PBEsol+DMFT run on NiPt (space group I4_1/amd, no. 141), (001) facet, t_film = 7.6 Å finished: calculated band gap = 0.00 eV; vs experiment: bulk Pt0.5Ni0.5 (alloy, disordered fcc, Fm-3m): band gap 0 eV (a metal, no gap)
HSE06 hybrid DFT run on MgPt2Ni (space group I4/mmm, no. 139), (100) facet, t_film = 7.8 Å finished: calculated band gap = 0.00 eV
HSE06 hybrid DFT run on Al2SbBi (space group I-42d, no. 122), (110) facet, t_film = 13.3 Å finished: calculated band gap = 1.04 eV
HSE06 hybrid DFT run on TaMoN (space group R3m, no. 160), (11-20) facet, t_film = 5.9 Å finished: calculated band gap = 0.00 eV
r²SCAN0 run on Pb2GeTe2Se (space group C2/c, no. 15) finished: calculated band gap = 1.51 eV
HSE12s run on TiTaO4 (space group P2_1/c, no. 14), (010) facet, t_film = 9.4 Å finished: calculated band gap = 2.26 eV
r2SCAN meta-GGA run on K5LiSb2 (space group R-3m, no. 166), (11-20) facet, t_film = 11.9 Å finished: calculated band gap = 0.66 eV
r²SCAN+SOC run on Rh3Pd (space group P4/mmm, no. 123) finished: calculated band gap = 0.00 eV
vdW-DF3-opt1 run on InGa2N2As (space group P3m1, no. 156) finished: calculated band gap = 0.00 eV
r2SCAN meta-GGA run on orthorhombic copper cadmium germanium selenide finished: calculated band gap = 0.21 eV; vs experiment: band gap 1.2 eV (wurtz-stannite, 300 K, direct)
EV93 run on CdZn4Se4Te (space group Imm2, no. 44), (010) facet, t_film = 8.2 Å finished: calculated band gap = 1.44 eV
HSE06 hybrid DFT run on Y4Si3GeO14 (space group P21) finished: calculated band gap = 6.45 eV